Computed values

cyclo[C(CHCH)CHCHCHCH]* + O* → cyclo[C(CHCH)CCHCHCH]* + OH* on Rh(211) by harmonic transition-state theory on RPBE//rev-vdW-DF2 -> log10 of the forward rate coefficient in s⁻¹ per surface site at 200 °C, for unit coverages of the reactants -0.1, log10 of the forward rate coefficient in s⁻¹ per surface site at 300 °C, for unit coverages of the reactants 2.2, log10 of the forward rate coefficient in s⁻¹ per surface site at 400 °C, for unit coverages of the reactants 3.9, log₁₀(k_−1/s⁻¹), reverse step, per site with θ = 1 for each reacting adsorbate, T = 300 °C 2.9
the reaction CHCHCHC* → CHCHC* + CH* on Ru(0001) by harmonic transition-state theory on rev-vdW-DF2 (remark: this method missed its lab check on barriers) -> decadic logarithm of the forward rate coefficient in s⁻¹ at 200 °C 4.5, decadic logarithm of the forward rate coefficient in s⁻¹ at 300 °C 6.0, decadic logarithm of the forward rate coefficient in s⁻¹ at 400 °C 7.0, log₁₀(k_−1/s⁻¹), reverse step, per site with θ = 1 for each reacting adsorbate, T = 300 °C 5.2
elementary step PF3* + * → PF2* + F* on Mo(110) by harmonic transition-state theory on r²SCAN+rVV10//rev-vdW-DF2 (remark: the same calculation in rev-vdW-DF2 missed its lab check on barriers) -> decadic logarithm of the forward rate coefficient in s⁻¹ at 200 °C 9.7, decadic logarithm of the forward rate coefficient in s⁻¹ at 300 °C 10.3, decadic logarithm of the forward rate coefficient in s⁻¹ at 400 °C 10.7, log₁₀(k_−1/s⁻¹), reverse step, per site with θ = 1 for each reacting adsorbate, T = 300 °C 0.1, log10 of the reactive sticking probability at 300 °C 0.0
surface decomposition of SiHBr2* to SiHBr* + Br* on the Si termination of TiSi2(111) in the C54 phase by harmonic transition-state theory on rev-vdW-DF2 (remark: this method missed its lab check on barriers; the saddle has no imaginary mode on a rigid slab) -> decadic logarithm of the forward rate coefficient in s⁻¹ at 200 °C 11.4, decadic logarithm of the forward rate coefficient in s⁻¹ at 300 °C 11.6, decadic logarithm of the forward rate coefficient in s⁻¹ at 400 °C 11.8, log₁₀(k_−1/s⁻¹), reverse step, per site with θ = 1 for each reacting adsorbate, T = 300 °C 10.1